First-principles data

Within CCSD(T)//ωB97X-D3(BJ), the reaction GeOCl(g) → GeCl(g) + O(g) (remark: not checked against measurements) is found to have a D_0 of 4.07 eV.
the gas-phase dissociation SiHMeCl → SiMeCl + H was studied in ωB97M-V//ωB97X-D3(BJ) (remark: not checked against measurements), where its D_0 equals 2.29 eV.
Within r2SCAN-D4//ωB97X-D3(BJ), the gas-phase dissociation SnMe3(tBu) → SnMe3 + tBu (remark: not checked against measurements) is found to have a D_0 of 2.22 eV.
Within CCSD(T)//ωB97X-D3(BJ), the reaction BF3(g) → BF2(g) + F(g) (remark: not checked against measurements) is found to have a D_0 of 7.32 eV.
Within ωB97M-V//ωB97X-D3(BJ), the gas-phase dissociation 1,4-C6H4(NH2)2 → C6H6N (SMILES Nc1cc[c]cc1) + NH2 (parent molecule: 1,4-diaminobenzene) (remark: not checked against measurements) is found to have a D_0 of 4.46 eV.
Within r2SCAN-D4//ωB97X-D3(BJ), the reaction HfI2(g) → HfI(g) + I(g) (remark: not checked against measurements; includes a large, rough spin-orbit shift) is found to have a D_0 of 3.96 eV.
Within PBE0-D3(BJ)//ωB97X-D3(BJ), the reaction LaFCl2(g) → LaCl2(g) + F(g) (remark: not checked against measurements) is found to have a D_0 of 6.62 eV.
the gas-phase dissociation MoCl3I → MoCl3 + I was studied in CCSD(T)//ωB97X-D3(BJ) (remark: not checked against measurements; some of this molecule's thresholds have a large triples correction), where its D_0 equals 2.08 eV.
Within ωB97M-V//ωB97X-D3(BJ), the gas-phase dissociation ZrCl2(OiPr) → ZrCl(OiPr) + Cl (remark: not checked against measurements; a ground state's spin is unsure) is found to have a D_0 of 5.43 eV.
the dissociation of gaseous TaCl5(AsH3) into TaCl5 and AsH3 was studied in ωB97M-V//ωB97X-D3(BJ) (remark: not checked against measurements), where its D_0 equals 0.47 eV.
Within PBE0-D3(BJ)//ωB97X-D3(BJ), the gas-phase dissociation SnMe(OH)3 → Sn(OH)3 + CH3 (remark: not checked against measurements) is found to have a D_0 of 2.82 eV.
Within r2SCAN-D4//ωB97X-D3(BJ), the gas-phase dissociation Mg(thd) → Mg + thd (thd: 2,2,6,6-tetramethyl-3,5-heptanedionato) (remark: not checked against measurements) is found to have a D_0 of 3.63 eV.